First-principles data

| Crystal | Space group | Case | Functional | Remark | Electronic density of states near the Fermi level (within about 0.2 eV) [states/eV per atom] |
|---|---|---|---|---|---|
| rocksalt AgF | - | +2.4% axial strain in the [001] direction | DFT-PBEsol | doubtful | 0.221 |
| NiPTe₃ | C2/m, #12 | - | DFT-PBE | - | 0.642 |